Calculated properties

* stannite Cu2HgSiTe4(100) slab (No. 121), 6.1 Å thick film: HSE06 hybrid DFT CBM depth below vacuum 4.12 eV